When AcCuSn (space group P-6m2) is calculated with DFT-r2SCAN, the V/N is 27 Å³ per atom.

We ran r²SCAN+rVV10 on S4SiZn2 (space group Pmn2_1) and found that its V/N is 20 Å³ per atom.